When InCuTeS [#24] is calculated with r2SCAN+rVV10, the energy above the ground-state hull is 47 meV atom⁻¹, the cohesive energy is 3.53 eV atom⁻¹, the mass density is 5.58 g/cm3 and the ΔH$_{f}$ (incl. SOC) is -0.432 eV atom⁻¹.

We ran r2SCAN+rVV10 on InMg$_{2}$AgSe$_{4}$ [#8] (temperature: 300 K) and found that its single-grain lattice thermal conductivity κ$_{l}$ (a axis, 100 nm grain) is 0.64 W/mK, its lattice contribution to the thermal conductivity along b within one grain of size 100 nm is 1.3 W/mK and its lattice thermal conductivity along the c axis within a single 100 nm grain is 0.81 W/mK.

We ran r2SCAN + SOC on conduction electrons in CuLaBaTe$_{2}$Se [#63] (remark: The undoped crystal's own electrons and holes change the coefficient by 10 μV/K or more up to 10¹⁸ per cm³ at 900 K, and the second set's often at heavier doping and lower temperature too. Those values hang on the gap, and on giving electrons and holes the same relaxation time. r2SCAN usually makes a gap too narrow. HSE06 gives these bands a gap of 1.22 eV) and found that its maximum power factor divided by relaxation time at 300 K is 3.4 ×10¹⁰ W/(m K² s), its maximum power factor divided by relaxation time at 600 K is 9.3 ×10¹⁰ W/(m K² s) and its maximum power factor divided by relaxation time at 900 K is 16 ×10¹⁰ W/(m K² s).

We ran r2SCAN meta-GGA on Eu$_{3}$RbF$_{10}$ [#225] and found that its phonon cutoff frequency is 513 cm⁻¹, its maximum longitudinal phonon frequency at the Gamma point is 513 cm⁻¹, its DOS-weighted average phonon frequency ω$_{av}$ is 223 cm⁻¹, its θ$_{D}$ (from mean phonon frequency) is 427 K, its width of the largest phonon bandgap is 61 cm⁻¹ and its ZPE is 41.4 meV atom⁻¹.

We ran r2SCAN+U on SrCo2(PO4)2 [P-1] and found that its phonon cutoff frequency is 1180 cm⁻¹, its maximum longitudinal phonon frequency at the Gamma point is 1180 cm⁻¹, its DOS-weighted average phonon frequency ω$_{av}$ is 451 cm⁻¹, its θ$_{D}$ (from mean phonon frequency) is 865 K, its width of the largest phonon bandgap is 242 cm⁻¹ and its ZPE is 83.9 meV atom⁻¹.

When Sr5Si2P6 [Pbam] is calculated with r2SCAN+rVV10, the centroid of the Sr-projected phonon DOS is 118 cm⁻¹, the centroid of the Si-projected phonon DOS is 299 cm⁻¹ and the centroid of the P-projected phonon DOS is 244 cm⁻¹.

We ran HSE06 + SOC on conduction electrons in Rb$_{2}$SiF$_{6}$ [#225] and found that its thermoelectric power (TEP) at 600 K with doping of 1e+18 per cubic centimetre is -502 uV/K, its thermoelectric power (TEP) at 600 K with doping of 1e+19 per cubic centimetre is -307 uV/K and its thermoelectric power (TEP) at 600 K with doping of 1e+20 per cubic centimetre is -130 uV/K.

When wolframite-type MoZnO$_{4}$ is calculated with r2SCAN meta-GGA, the phonon cutoff frequency is 907 cm⁻¹, the maximum longitudinal phonon frequency at the Gamma point is 899 cm⁻¹, the DOS-weighted average phonon frequency ω$_{av}$ is 377 cm⁻¹, the θ$_{D}$ (from mean phonon frequency) is 724 K, the width of the largest phonon bandgap is 17 cm⁻¹ and the ZPE is 70.2 meV atom⁻¹.